{"formula": "HgIn2Te2Se2", "sg": "P2", "xc": "DFT (r2SCAN)", "computed band gap [eV]": 0.84}